| crystal | space group | case | method | electron affinity [eV] |
|---|---|---|---|---|
| InGa₃N₃As | Cm, #8 | (010)-oriented surface, thickness t = 7.0 Å | optB88-vdW | 4.72 |